First-principles data

With PBEsol, we obtain for the band of the O-H stretch of weakly hydrogen-bonded OH bonded to Hf and Si (one mode per cell) at the reacting site after the step In-O-H* + HfCl4 → In-O-HfCl3* + HCl (earlier: InMe3 binds at O-H and loses Me as CH4, then H2O replaces the grafted group's Me with OH, releasing CH4 (twice)) on hydroxylated (101) face of α-cristobalite SiO2 with 4.9 OH nm⁻² present as single silanols (1.6 nm² supercell) (remark: not checked against measurements; another conformer than in r2SCAN+rVV10; the product may have lower forms) an infrared intensity (per cell, field normal to the surface) of 0.5 km/mol.